First-principles data

According to DFT (LDA), Pca2₁ Hf$_{0.5}$Zr$_{0.5}$O$_{2}$ with 3.12% La on cation sites and 1.56% H on anion sites (fully relaxed, one Zr$_{16}$Hf$_{15}$LaO$_{63}$H special quasirandom structure (SQS), single-domain, x_1 along the long axis and x_3 along P, with P referenced to fluorite) (remark: not checked against measurements) has a stiffness matrix element C11 of 399 GPa, a stiffness matrix element C22 of 394 GPa, a stiffness matrix element C33 of 376 GPa, a stiffness matrix element C23 of 135 GPa, a stiffness matrix element C13 of 129 GPa and a stiffness matrix element C12 of 165 GPa.